When ordered Ga0.5Al0.5N (space group Pmc2_1, orthorhombic) is calculated with r²SCAN, the volumetric mass density is 4.76 g/cm³, the E_hull (compound itself excluded from the hull) is 3 meV/atom and the cohesive energy per atom is 5.14 eV atom⁻¹.
We ran HSE06 on In2 Mo1 O9 Zn3 (space group Cmcm, orthorhombic) and found that its computed Eg is 3.0 eV.
We ran r²SCAN on the (11-21) surface of B2 Be3 Co1 V3 (space group P-62m, hexagonal) (spin-paired calculation) and found that its E_surf is 3.1 J/m^2.
We ran r²SCAN on the (230) surface of Y3NiRh2 (space group Pnma) (no spin) and found that its E_surf is 1.2 J/m^2.
We ran HSE06 on Bi1 In1 O3 (space group Pna2_1, orthorhombic) and found that its computed Eg is 4.2 eV.
When chalcopyrite BeGeP2 is calculated with ensemble Monte Carlo (on r²SCAN's valleys corrected by HSE06), the electron drift velocity at 20 kV/cm is 0.71 10⁷ cm/s.
We ran r²SCAN+rVV10 on OsAs2P2 (space group P21/c) and found that its volumetric mass density is 7.86 g/cm³, its E_hull (compound itself excluded from the hull) is 100 meV/atom and its cohesive energy per atom is 4.63 eV atom⁻¹.
When F13 O2 V3 (space group P2_1/m, monoclinic) is calculated with r²SCAN+U+rVV10, the net magnetization is 0.0 μB per atom.
We ran HSE06 on Cd4N2Se (space group I-4) and found that its computed smallest direct band-gap energy Eg,dir is 0.87 eV, its volumetric mass density is 5.17 g/cm³ and its E_hull (compound itself excluded from the hull) is 499 meV/atom.
We ran strained cells' levels (r²SCAN, without spin-orbit coupling) on Se2 W1 (space group P6_3/mmc, hexagonal) (temperature: 600, bands: hse06, carriers: holes, doping: 19) and found that its hole deformation potential is 4.0 eV.
We ran r²SCAN+D4 on W6Mo (space group R-3m) and found that its formation energy from the elements is 0.0 eV atom⁻¹.
We ran HSE06 on CsNb3O8 (space group P21/m) and found that its computed smallest direct band-gap energy Eg,dir is 4.94 eV, its computed band gap in the presence of spin-orbit coupling is 4.92 eV, its volumetric mass density is 4.26 g/cm³ and its E_hull (compound itself excluded from the hull) is 48 meV/atom.
We ran optB86b-vdW on SnTa2Se4 (space group R-3m) and found that its volume per atom is 23 Å3/atom.
When the (01-11) surface of SrAl2Ge2 (space group P-3m1) is calculated with r²SCAN+rVV10, the work function is 3.4 eV.
We ran HSE06 on In1 O1 (space group I4/mmm, tetragonal) and found that its computed smallest direct band-gap energy Eg,dir is 1.72 eV.
When Al5 As4 Si1 (space group R3m, rhombohedral) is calculated with r²SCAN, the volumetric mass density is 3.34 g/cm³, the cohesive energy per atom is 3.81 eV atom⁻¹ and the DOS at EF is 0.202 per eV per atom.
We ran HSE06 on Cr2 Ga3 O12 Y3 (space group Ia-3d, cubic) and found that its computed smallest direct band-gap energy Eg,dir is 4.86 eV.
When Li5 Rh4 Sc4 Sn5 Ti1 Tl1 (space group I-4, tetragonal) is calculated with r²SCAN, the computed Eg is 0.8 eV.
We ran HSE06+D3 on ordered W0.5Mo0.5S2 (space group P-6m2, hexagonal) (temperature: 300) and found that its HSE06 BTE lattice thermal conductivity κL in the best-conducting direction at 300 K is 163.27 W/mK, its average isotopically pure lattice thermal conductivity at 300 K (BTE, HSE06) is 141.04 W/mK, its proportion of heat-carrying phonon scattering due to 4-phonon interactions at 300 K (Peierls-Boltzmann equation, HSE06 hybrid functional) is 3.0 %, its phonon MFP at 50% of cumulative κL at 300 K from the HSE06 Boltzmann transport equation is 277.8 nm, its HSE06 lattice thermal conductivity in the a direction at 300 K from the phonon BTE is 163.27 W/mK and its lattice thermal conductivity along the b axis at 300 K from the Boltzmann transport equation with HSE06 is 163.27 W/mK.
When Ca1 Ni2 O4 (space group P2_1/m, monoclinic) is calculated with r²SCAN, the computed smallest direct band-gap energy Eg,dir is 0.48 eV.
When S1 Sb2 Te2 (space group R-3m, rhombohedral) is calculated with r²SCAN+D4, the computed smallest direct band-gap energy Eg,dir is 0.34 eV.
When Co5 Ge3 (space group P-62m, hexagonal) is calculated with r²SCAN, the volumetric mass density is 8.58 g/cm³, the cohesive energy per atom is 4.39 eV atom⁻¹ and the DOS at EF is 0.64 per eV per atom.
We ran PBEsol+DMFT at 600 K with no U on the anions on beta-BiFeO3 (double counting: following, bands: pbesol, kelvin: 600, wavelength: 633) and found that its Eg (paramagnetic, DMFT optics) is 1.8 eV, its DMFT-calculated reflectivity R at λ = 633 nm is 24 %, its α_DMFT(λ = 633 nm) is 0.8 per μm, its photon energy at α = 5 × 10⁴ cm⁻¹ for an insulator in DMFT is 2.4 eV and its α_sol (200 nm film, DMFT) is 25 %.
When Co1 Li1 O4 Si1 (space group P4_122, tetragonal) is calculated with r²SCAN+U, the formation energy from the elements is -2.3 eV atom⁻¹.